formula & space group & observed & functional & result \\
\hline
Sc2MgTiB4N2 & R-3m & - & phonons alone in r²SCAN, at 300 K & mean free path of electrons at 300 K in r2SCAN, with any correction for spin-orbit coupling 13.1 nm; phonon-limited resistivity at 300 K 20.54 μΩ cm \\
Sc2ZrN2 & Immm & - & phonons alone in r²SCAN, at 300 K & mean free path of electrons at 300 K in r2SCAN, with any correction for spin-orbit coupling 5.1 nm; phonon-limited resistivity at 300 K in r2SCAN, with any correction for spin-orbit coupling 27.55 μΩ cm \\
Ni$_{3}$BeZn$_{2}$ & P4/mmm & - & phonons alone in r²SCAN, at 300 K & mean free path of electrons at 300 K in r2SCAN, with any correction for spin-orbit coupling 23.1 nm; phonon-limited resistivity at 300 K in r2SCAN, with any correction for spin-orbit coupling 5.09 μΩ cm \\
CoNiSi$_{4}$ & P4/mmm & - & phonons alone in r²SCAN, at 300 K & mean free path of electrons at 300 K in r2SCAN, with any correction for spin-orbit coupling 23.7 nm; phonon-limited resistivity at 300 K in r2SCAN, with any correction for spin-orbit coupling 6.35 μΩ cm \\
CaHf3B8 & P6/mmm & - & the Boltzmann equation for a metal (on r²SCAN's electron-phonon coupling, with PBEsol's spin-orbit correction) & mean free path of electrons at 300 K in r2SCAN, with any correction for spin-orbit coupling 15.7 nm; phonon-limited resistivity at 300 K 18.11 μΩ cm; resistivity at 300 K of a square wire 8 nm wide in r2SCAN, with any correction for spin-orbit coupling 37.1 μΩ cm; Drude lifetime of the electrons at 300 K in r2SCAN, with any correction for spin-orbit coupling 24.7 fs; ratio of the highest to the lowest resistivity by direction in r2SCAN, with any correction for spin-orbit coupling 1.19; phonon-limited resistivity at 300 K along the best direction in r2SCAN, with any correction for spin-orbit coupling 16.22 μΩ cm \\
NaCa$_{2}$C$_{6}$S$_{2}$ & P2$_{1}$/m & - & phonons alone in r²SCAN, at 300 K & mean free path of electrons at 300 K in r2SCAN, with any correction for spin-orbit coupling 34.5 nm; phonon-limited resistivity at 300 K in r2SCAN, with any correction for spin-orbit coupling 8.94 μΩ cm \\
V$_{4}$C$_{3}$ & Cmmm & - & phonons alone in r²SCAN, at 300 K & mean free path of electrons at 300 K in r2SCAN, with any correction for spin-orbit coupling 4.0 nm; phonon-limited resistivity at 300 K in r2SCAN, with any correction for spin-orbit coupling 29.63 μΩ cm \\
Sc$_{4}$Sb$_{3}$Se & Cmmm & - & the Boltzmann equation for a metal (on r²SCAN's electron-phonon coupling, with PBEsol's spin-orbit correction) & mean free path of electrons at 300 K in r2SCAN, with any correction for spin-orbit coupling 11.5 nm; phonon-limited resistivity at 300 K in r2SCAN, with any correction for spin-orbit coupling 22.50 μΩ cm; resistivity at 300 K of a square wire 8 nm wide in r2SCAN, with any correction for spin-orbit coupling 38.4 μΩ cm; Drude lifetime of the electrons at 300 K 18.2 fs; ratio of the highest to the lowest resistivity by direction in r2SCAN, with any correction for spin-orbit coupling 1.07; phonon-limited resistivity at 300 K along the best direction in r2SCAN, with any correction for spin-orbit coupling 21.56 μΩ cm \\
CaY$_{2}$Se$_{3}$ & P$\bar{3}$m1 & - & phonons alone in r²SCAN, at 300 K & mean free path of electrons at 300 K in r2SCAN, with any correction for spin-orbit coupling 4.5 nm; phonon-limited resistivity at 300 K in r2SCAN, with any correction for spin-orbit coupling 72.04 μΩ cm \\
Co$_{3}$SnGe$_{2}$ & P$\bar{6}$2m & - & the Boltzmann equation for a metal (on r²SCAN's electron-phonon coupling, with PBEsol's spin-orbit correction) & mean free path of electrons at 300 K in r2SCAN, with any correction for spin-orbit coupling 15.7 nm; phonon-limited resistivity at 300 K 8.53 μΩ cm; resistivity at 300 K of a square wire 8 nm wide in r2SCAN, with any correction for spin-orbit coupling 5.2 μΩ cm; Drude lifetime of the electrons at 300 K in r2SCAN, with any correction for spin-orbit coupling 28.6 fs; ratio of the highest to the lowest resistivity by direction in r2SCAN, with any correction for spin-orbit coupling 20.12; phonon-limited resistivity at 300 K along the best direction in r2SCAN, with any correction for spin-orbit coupling 3.13 μΩ cm \\
ScZr$_{3}$Ru$_{4}$ & R$\bar{3}$m & - & phonons alone in r²SCAN, at 300 K & mean free path of electrons at 300 K in r2SCAN, with any correction for spin-orbit coupling 38.7 nm; phonon-limited resistivity at 300 K in r2SCAN, with any correction for spin-orbit coupling 4.18 μΩ cm \\
Sc$_{3}$ZrN$_{4}$ & R$\bar{3}$m & - & phonons alone in r²SCAN, at 300 K & mean free path of electrons at 300 K in r2SCAN, with any correction for spin-orbit coupling 11.1 nm; phonon-limited resistivity at 300 K in r2SCAN, with any correction for spin-orbit coupling 21.45 μΩ cm \\
CsHf$_{3}$Bi$_{4}$Sb & P3m1 & - & the Boltzmann equation for a metal (on r²SCAN's electron-phonon coupling, with PBEsol's spin-orbit correction) & mean free path of electrons at 300 K in r2SCAN, with any correction for spin-orbit coupling 3.4 nm; phonon-limited resistivity at 300 K in r2SCAN, with any correction for spin-orbit coupling 71.52 μΩ cm; resistivity at 300 K of a square wire 8 nm wide in r2SCAN, with any correction for spin-orbit coupling 57.5 μΩ cm; Drude lifetime of the electrons at 300 K in r2SCAN, with any correction for spin-orbit coupling 6.0 fs; ratio of the highest to the lowest resistivity by direction 51.25; phonon-limited resistivity at 300 K along the best direction 48.14 μΩ cm \\
Al$_{4}$Si & I4/m & - & phonons alone in r²SCAN, at 300 K & mean free path of electrons at 300 K in r2SCAN, with any correction for spin-orbit coupling 11.5 nm; phonon-limited resistivity at 300 K 5.06 μΩ cm \\
AlB2-type titanium diboride & P6/mmm & - & phonons alone in r²SCAN, at 300 K & mean free path of electrons at 300 K in r2SCAN, with any correction for spin-orbit coupling 37.8 nm; phonon-limited resistivity at 300 K in r2SCAN, with any correction for spin-orbit coupling 6.69 μΩ cm \\
Mo4N3 & Imm2 & - & phonons alone in r²SCAN, at 300 K & mean free path of electrons at 300 K in r2SCAN, with any correction for spin-orbit coupling 2.9 nm; phonon-limited resistivity at 300 K in r2SCAN, with any correction for spin-orbit coupling 50.14 μΩ cm \\
Ti$_{3}$GaO & Cmcm & - & phonons alone in r²SCAN, at 300 K & mean free path of electrons at 300 K in r2SCAN, with any correction for spin-orbit coupling 2.8 nm; phonon-limited resistivity at 300 K in r2SCAN, with any correction for spin-orbit coupling 54.62 μΩ cm \\
NbZn$_{2}$Ga & P4$_{2}$/mmc & - & phonons alone in r²SCAN, at 300 K & mean free path of electrons at 300 K in r2SCAN, with any correction for spin-orbit coupling 24.9 nm; phonon-limited resistivity at 300 K 7.16 μΩ cm \\
Mg$_{2}$ZrAlB$_{8}$ & P6/mmm & - & phonons alone in r²SCAN, at 300 K & mean free path of electrons at 300 K in r2SCAN, with any correction for spin-orbit coupling 31.9 nm; phonon-limited resistivity at 300 K 7.27 μΩ cm \\
Sc3Se4 & Cmmm & - & phonons alone in r²SCAN, at 300 K & mean free path of electrons at 300 K in r2SCAN, with any correction for spin-orbit coupling 9.2 nm; phonon-limited resistivity at 300 K in r2SCAN, with any correction for spin-orbit coupling 28.57 μΩ cm \\
body-centered cubic molybdenum & - & resistivity = 5.17 μΩ cm (273 K) & phonons alone in r²SCAN, at 300 K & mean free path of electrons at 300 K in r2SCAN, with any correction for spin-orbit coupling 13.1 nm; phonon-limited resistivity at 300 K 5.46 μΩ cm \\
Y3C2 & P-3m1 & - & phonons alone in r²SCAN, at 300 K & mean free path of electrons at 300 K in r2SCAN, with any correction for spin-orbit coupling 9.8 nm; phonon-limited resistivity at 300 K 41.67 μΩ cm \\
Nb$_{5}$TcNi$_{2}$B$_{6}$ & Cm & - & phonons alone in r²SCAN, at 300 K & mean free path of electrons at 300 K in r2SCAN, with any correction for spin-orbit coupling 4.0 nm; phonon-limited resistivity at 300 K 56.09 μΩ cm \\
Ru$_{4}$AlGe$_{3}$ & P4/mmm & - & phonons alone in r²SCAN, at 300 K & mean free path of electrons at 300 K in r2SCAN, with any correction for spin-orbit coupling 18.0 nm; phonon-limited resistivity at 300 K 7.80 μΩ cm \\
Mg$_{3}$B$_{5}$C & Cmmm & - & phonons alone in r²SCAN, at 300 K & mean free path of electrons at 300 K in r2SCAN, with any correction for spin-orbit coupling 30.5 nm; phonon-limited resistivity at 300 K 6.48 μΩ cm \\
YB$_{2}$C$_{2}$ & Pbam & - & phonons alone in r²SCAN, at 300 K & mean free path of electrons at 300 K in r2SCAN, with any correction for spin-orbit coupling 10.9 nm; phonon-limited resistivity at 300 K 17.15 μΩ cm \\
Y$_{2}$NiS & Cmcm & - & phonons alone in r²SCAN, at 300 K & mean free path of electrons at 300 K in r2SCAN, with any correction for spin-orbit coupling 3.8 nm; phonon-limited resistivity at 300 K 58.31 μΩ cm \\
Ti$_{2}$CH$_{2}$ & P$\bar{3}$m1 & - & phonons alone in r²SCAN, at 300 K & mean free path of electrons at 300 K in r2SCAN, with any correction for spin-orbit coupling 17.2 nm; phonon-limited resistivity at 300 K in r2SCAN, with any correction for spin-orbit coupling 12.95 μΩ cm \\
Ti$_{3}$GeN$_{2}$ & P6$_{3}$/mmc & - & phonons alone in r²SCAN, at 300 K & mean free path of electrons at 300 K in r2SCAN, with any correction for spin-orbit coupling 3.8 nm; phonon-limited resistivity at 300 K in r2SCAN, with any correction for spin-orbit coupling 43.01 μΩ cm \\
Ac$_{4}$InTe$_{3}$ & Pm$\bar{3}$m & - & the Boltzmann equation for a metal (on r²SCAN's electron-phonon coupling, with PBEsol's spin-orbit correction) & mean free path of electrons at 300 K in r2SCAN, with any correction for spin-orbit coupling 20.9 nm; phonon-limited resistivity at 300 K in r2SCAN, with any correction for spin-orbit coupling 26.99 μΩ cm; resistivity at 300 K of a square wire 8 nm wide in r2SCAN, with any correction for spin-orbit coupling 53.3 μΩ cm; Drude lifetime of the electrons at 300 K 25.7 fs; ratio of the highest to the lowest resistivity by direction in r2SCAN, with any correction for spin-orbit coupling 1.00; phonon-limited resistivity at 300 K along the best direction in r2SCAN, with any correction for spin-orbit coupling 26.99 μΩ cm \\
Sc4Sb3Te & Cmmm & - & the Boltzmann equation for a metal (on r²SCAN's electron-phonon coupling, with PBEsol's spin-orbit correction) & mean free path of electrons at 300 K in r2SCAN, with any correction for spin-orbit coupling 13.2 nm; phonon-limited resistivity at 300 K 20.18 μΩ cm; resistivity at 300 K of a square wire 8 nm wide in r2SCAN, with any correction for spin-orbit coupling 36.4 μΩ cm; Drude lifetime of the electrons at 300 K in r2SCAN, with any correction for spin-orbit coupling 20.9 fs; ratio of the highest to the lowest resistivity by direction in r2SCAN, with any correction for spin-orbit coupling 1.03; phonon-limited resistivity at 300 K along the best direction in r2SCAN, with any correction for spin-orbit coupling 19.85 μΩ cm \\
ZrTaB4 & R-3m & - & the Boltzmann equation for a metal (on r²SCAN's electron-phonon coupling, with PBEsol's spin-orbit correction) & mean free path of electrons at 300 K in r2SCAN, with any correction for spin-orbit coupling 36.9 nm; phonon-limited resistivity at 300 K 8.74 μΩ cm; resistivity at 300 K of a square wire 8 nm wide in r2SCAN, with any correction for spin-orbit coupling 38.8 μΩ cm; Drude lifetime of the electrons at 300 K in r2SCAN, with any correction for spin-orbit coupling 42.7 fs; ratio of the highest to the lowest resistivity by direction in r2SCAN, with any correction for spin-orbit coupling 1.01; phonon-limited resistivity at 300 K along the best direction in r2SCAN, with any correction for spin-orbit coupling 8.69 μΩ cm \\